crystal & case & functional & remark & result \\
\hline
the reaction MoO(OH)Br2* → MoOBr2* + OH* on Mo/N-terminated β-Mo2N(001) & - & rev-vdW-DF2 & this method puts whole depositions too far uphill & reaction energy with each species adsorbed separately 0.87 eV \\
the reaction CH3NH* → CH3N* + H* on Al/Rh-terminated RhAl(110) & - & optB88-vdW//rev-vdW-DF2 & not checked against measurements & reaction energy with each species adsorbed separately -0.23 eV \\
dissociation of adsorbed SiH2Cl into adsorbed SiH2 and Cl on Mo/Si-terminated tetragonal MoSi2(110) & - & optB88-vdW//rev-vdW-DF2 & not checked against measurements & reaction energy with each species adsorbed separately -0.50 eV \\
non-crystalline InGaZnO4 with 6.9 surface OH per nm² & reaction O-H* + O-SiH2(NEt2)* → (O)2SiH2* + HNEt2 (later ligand exchange; following O-H* + SiH2(NEt2)2 → O-SiH2(NEt2)* + HNEt2; the grafted Si is bonded to one O of the surface), in-plane supercell area 1.16 nm² & rev-vdW-DF2//r2SCAN+rVV10 & not checked against measurements; one patch of a glass that a learned potential made & ΔE_r at the best site identified, products at infinite separation 0.20 eV \\
the reaction cyclo[C(CF3)CHC(CF3)OSiHO]* → SiHOC(CF3)(CHC(CF3)(O))* on Rh(111) & - & RPBE//rev-vdW-DF2 & not checked against measurements & reaction energy with each species adsorbed separately 0.48 eV \\
loss of one H atom from adsorbed H2O to the Ni(111) surface, leaving OH* and H* & - & RPBE//rev-vdW-DF2 & not checked against measurements & reaction energy with each species adsorbed separately -0.17 eV \\
reaction SiH2* → SiH* + H* on Si-terminated ZrSi2(021) (axes c < a < b) & - & rev-vdW-DF2 & not checked against measurements & reaction energy with each species adsorbed separately -0.47 eV \\
SiBr* dissociation to Br* and Si* on the Si-terminated (112) surface of tetragonal WSi2 & - & r2SCAN+rVV10//rev-vdW-DF2 & not checked against measurements & reaction energy with each species adsorbed separately -0.54 eV \\
reaction SiCl* → Cl* + Si* on Si-terminated TiSi(210) (axes b < c < a) & - & RPBE//rev-vdW-DF2 & not checked against measurements & reaction energy with each species adsorbed separately -0.32 eV \\
the reaction CH4* → CH3* + H* on Co(0001) & - & RPBE//rev-vdW-DF2 & not checked against measurements & reaction energy with each species adsorbed separately 0.34 eV \\
the reaction RuOF* → RuO* + F* on Ru(0001) precovered with 7.9 O per nm² & 1.02 nm² cell & RPBE//rev-vdW-DF2 & this method puts whole depositions too far uphill & reaction energy with each species adsorbed separately 0.84 eV \\
reaction NiCp(NO)* + H* → Ni(NO)* + CpH* on Ni-terminated δ-Ni2Si(100) (axes b < a < c) & - & RPBE//rev-vdW-DF2 & this method puts whole depositions too far uphill & reaction energy with each species adsorbed separately -0.39 eV \\
elementary step C2H5* → CH3* + CH2* on CoAl(110) with mixed Al/Co termination & - & r2SCAN+rVV10//rev-vdW-DF2 & not checked against measurements; the slab's lower magnetic state isn't used & reaction energy with each species adsorbed separately -0.18 eV \\
clean TiN(100) & reaction [Cl]* + Ru(EtCp)2 → EtCp* + [Cl]Ru(EtCp) (Ru(EtCp)2 = bis(ethylcyclopentadienyl)ruthenium) at a full inhibitor layer of trichloro(propyl)silane (bound by Si(nPr)Cl3 → SiC3H7Cl2* + Cl*; 1.7 per nm²), less one molecule per cell,, in-plane cell area 1.78 nm² & optB88-vdW//r2SCAN+rVV10 & not checked against measurements & net reaction energy with reactants and products at infinite separation 2.71 eV \\
amorphous Si2N2O substrate exposing 1.7 NH2, 3.4 OH and 3.4 NH sites per square nanometer & reaction Ru(tmm)(CO)3 → Ru(tmm)(CO)2* + CO (Ru(tmm)(CO)3 = tricarbonyl(trimethylenemethane)ruthenium), in-plane cell area 1.18 nm² & ωB97M-V//r2SCAN+rVV10 & not checked against measurements; its edge-sharing tetrahedra may be unusually reactive; one patch of a glass that a learned potential made; the slab has a lower form & ΔE_r for forming the adsorbed products from the non-interacting reactants 0.33 eV; net reaction energy with reactants and products at infinite separation 0.53 eV; byproduct desorption energy, E_des 0.20 eV \\
Cu2O(100) with 5.6 bridging OH/nm² (model of native copper oxide) & reaction [C2H5O]* + Hf(NMe2)4 → NMe2* + [C2H5O]Hf(NMe2)3 (Hf(NMe2)4 = tetrakis(dimethylamido)hafnium) at a full inhibitor layer of ethanol (bound by EtOH + OH* → C2H5O* + H2O; 5.6 per nm²), less one molecule per cell,, in-plane cell area 1.43 nm² & r2SCAN+rVV10 & not checked against measurements; other bonds change too & net reaction energy with reactants and products at infinite separation 0.50 eV \\
PO* → O* + P* on Al-terminated γ-TiAl(110) & - & RPBE//rev-vdW-DF2 & not checked against measurements & reaction energy with each species adsorbed separately -1.94 eV \\
dissociation of adsorbed cyclo[C(CH2CH3)(SiCl)CHCHCHCH] into adsorbed EtCp and SiCl on the Si-terminated IrSi(011) surface (lattice parameters b < a < c) & - & rev-vdW-DF2 & not checked against measurements & reaction energy with each species adsorbed separately 0.16 eV \\
otherwise Cl-passivated Si(001)-2×1 surface & reaction H* + H* → H2(g) (recombinative desorption) at the two atoms of one dimer (Si-H and Si-H), in-plane supercell area 2.36 nm² & HSE06-D3(BJ)//r2SCAN+rVV10 with a ωB97M-V cluster correction & not checked against measurements & energy change of reaction, final state = separated products 2.35 eV; reaction energy to the adsorbed products, before desorption 2.23 eV; E_des (product) 0.12 eV \\
cyclo[C(CH2CH3)(SiCl)CHCHCHCH](ad) → C2H5C5H4(ad) + SiCl(ad) on NiSi2(111) (Si-terminated) & - & rev-vdW-DF2 & not checked against measurements & reaction energy with each species adsorbed separately 0.19 eV \\
amorphous Si3N4 with 4.3 NH2 and 4.3 NH per nm² & reaction N-H* + PH2(tBu) → N-PH2* + isobutane (PH2(tBu) = (tert-butyl)phosphine), 1.16 nm² cell & optB88-vdW//r2SCAN+rVV10 & not checked against measurements; its edge-sharing tetrahedra may be unusually reactive; one patch of a glass that a learned potential made; the slab has a lower form & ΔE_r for forming the adsorbed products from the non-interacting reactants -0.63 eV; net reaction energy with reactants and products at infinite separation -0.21 eV; net reaction energy with reactants and products at infinite separation and the surface annealed -0.38 eV; byproduct desorption energy, E_des 0.42 eV \\
surface reaction SiClF2* → SiF2* + Cl* on the Si-terminated PtSi(011) surface (axes b < a < c) & - & optB88-vdW//rev-vdW-DF2 & not checked against measurements & reaction energy with each species adsorbed separately -0.25 eV \\
the reaction MoOBr4* → MoBr4* + O* on Si-terminated Mo3Si(110) & - & optB88-vdW//rev-vdW-DF2 & this method puts whole depositions too far uphill & reaction energy with each species adsorbed separately -0.24 eV \\
non-crystalline TiO2 with 4.1 surface OH groups per square nanometer & reaction O-H* + MoCl5 → O-MoCl4* + HCl, in-plane cell area 1.46 nm² & rev-vdW-DF2//r2SCAN+rVV10 & not checked against measurements; one patch of a glass that a learned potential made & ΔE_r for forming the adsorbed products from the non-interacting reactants -1.50 eV; net reaction energy with reactants and products at infinite separation -1.15 eV; byproduct desorption energy, E_des 0.35 eV \\
loss of one H atom from adsorbed CH3N(CH)CH3 to the Ir(111) surface, leaving CH3N(CH)CH2* and H* & - & rev-vdW-DF2 & not checked against measurements & reaction energy with each species adsorbed separately -0.13 eV \\
loss of one H atom from adsorbed CH2CHC(C)O to the Mo(321) surface, leaving CHCHC(C)O* and H* & - & optB88-vdW//rev-vdW-DF2 & not checked against measurements & reaction energy with each species adsorbed separately -0.47 eV \\
Hf(NH3)* → Hf(NH2)* + H* on Hf/N-terminated HfN(100) & - & r2SCAN+rVV10//rev-vdW-DF2 & this method puts whole depositions too far uphill; the program warned about an electronic state & reaction energy with each species adsorbed separately -1.64 eV \\
*CHNH → *CNH + *H on RuAl(100) (Al-terminated) & - & rev-vdW-DF2 & not checked against measurements & reaction energy with each species adsorbed separately 0.69 eV \\
non-crystalline SiO2 with 4.1 surface OH per nm² & reaction O-H* + O-WF5* → (O)2WF4* + HF (later ligand exchange; following O-H* + WF6 → O-WF5* + HF; the grafted W is bonded to one O of the surface), in-plane supercell area 1.45 nm² & RPBE//r2SCAN+rVV10 & not checked against measurements; one patch of a glass that a learned potential made & energy change of reaction, final state = separated products 0.68 eV; ΔE_r at the best site identified, products at infinite separation 0.90 eV; reaction energy to the adsorbed products, before desorption 0.67 eV; E_des (product) 0.01 eV \\
elementary step TaCl5* + AlCl2* → TaCl4* + AlCl3* on Al-terminated Al3Ta(110) & - & RPBE//rev-vdW-DF2 & this method puts whole depositions too far uphill; the program warned about an electronic state & reaction energy with each species adsorbed separately -1.34 eV \\
otherwise clean silicon (001) surface with 2×1 periodicity and a single germanium atom immediately below the reaction site & reaction SiH3* → SiH2* + H* (decomposition of an adsorbed fragment; the group's H moves to a surface Si atom that is three or more bonds from its site, and its Si atom bonds to a surface Si atom that is bonded to its site) at the two atoms of one dimer (Si-SiH3 and Si-H), in-plane supercell area 2.36 nm² & r2SCAN+rVV10 & not checked against measurements; a bare dimer is flat rather than buckled in some state & ΔE_r (product at best site found) -0.96 eV \\
surface reaction Al(CH3)2F_ads → Al(CH3)F_ads + CH3_ads on Al3Ti(110), Al termination & - & rev-vdW-DF2 & this method puts whole depositions too far uphill & reaction energy with each species adsorbed separately 0.02 eV \\